{"compound": "amorphous Nb2O5", "system": "one N2 molecule, at one cell's lowest site, centred 2.73 Å from the nearest atom of the undisturbed glass, closest contact N to O 2.66 Å, at rest", "method": "r2SCAN+rVV10", "remark": "a learned potential made the glass", "highest harmonic eigenfrequency of the guest with the glass immobilised [1/cm]": 2480, "2nd highest harmonic frequency of the guest (host atoms fixed) [1/cm]": 230, "harmonic vibrational frequency of the guest's 3rd highest mode with the glass atoms frozen [1/cm]": 210, "4th highest guest harmonic frequency in the frozen-host approximation [1/cm]": 170, "5th highest guest harmonic frequency in the frozen-host approximation [1/cm]": 140, "6th highest guest harmonic frequency in the frozen-host approximation [1/cm]": 120}